According to optB88-vdW//rev-vdW-DF2, C2H4(ads) → 2 CH2(ads) on NbSi2(10-12) with Si termination (remark: the same calculation in rev-vdW-DF2 missed its lab check) has an activation barrier from the adsorbed reactant of 1.01 eV and an energy of the transition state relative to the gas-phase reactant of -0.10 eV.
According to optB88-vdW//rev-vdW-DF2, the reaction Al(CH3CH(CH2)CH3)3Cl* → Al(CH3CH(CH2)CH3)2Cl* + CH3CH(CH2)CH3* on Al-terminated γ-TiAl(110) (remark: the same calculation in rev-vdW-DF2 missed its lab check; only an estimate, as no saddle converged) has an activation barrier from the adsorbed reactant of 0.35 eV.